Simulation summary

formula; space group; system; method; remark; quadrupole coupling eQVzz/h of ²⁷Al [MHz]; net spin on the atom (in its Voronoi cell) [electrons]
AlN; -; Ge_Al center, charge 0, spin 1/2, about Cs symmetry, nucleus: Al with 4 N at 1.89 to 1.90 Å, 5.22 Å from the atom with the most spin, mean of 2 alike; PBEsol on HSE06 geometries; this charge is never the stable one; 1.72; 0.003
theta-Al2O3; C2/m; vacancy of Al next to a vacancy of O, charge 0, spin 1/2, on the Al site with 4 O at a mean 1.77 Å and the O site with 3 Al at a mean 1.83 Å, about Cs symmetry, nucleus: Al with 4 O at 1.75 to 1.80 Å, 4.32 Å from the atom with the most spin, mean of 2 alike; PBEsol on HSE06 geometries; -; 5.43; 0.001